{"compound": "Ba₆Se₃TeS₂", "space_group": "C2/m, No. 12", "method": "HLE16", "theoretical E_g (direct) [eV]": 3.252}